Bi2Se3 (0001) covered by Co2MnGe (111); r2SCAN+rVV10 with HSE06 band edges (remark: this method failed a lab check: a barrier's change between two metals on one substrate); p-type SBH 1.21 eV
Ni3Sc on amorphous SiO2; r2SCAN with HSE06 band edges (remark: a learned potential made the glass; doubtful); p-type SBH 5.39 eV
amorphous Tm0.7Si0.3O1.65 on GaN; r2SCAN with hybrid band edges (remark: a learned potential made the glass; 4f levels left out); hole injection barrier 1.08 eV
a-ZrO2–MgPd interface; r2SCAN with HSE06 band edges (remark: a learned potential made the glass; doubtful); p-type SBH 4.31 eV